Calculations on monoclinic NbTeS (space group Cm, monoclinic) with r2SCAN+D3(BJ) yield a density of states within about 0.4 eV of the Fermi level of 0.820 states/eV per atom.